First-principles data

## ZnN₄H₈Br₂ (C2/m, No. 12), substitutional Si impurity at the N site, sublattice concentration 1/8
LDA results
remark: doubtful: differences from other cells or methods may come from unequal k-meshes, smearings or other settings
largest local magnetic moment (spin contribution): 0.552 Bohr magnetons

## MnCr₂O₄ (I4₁md, No. 109)
r2SCAN+rVV10 results
largest local magnetic moment (spin contribution): 4.366 Bohr magnetons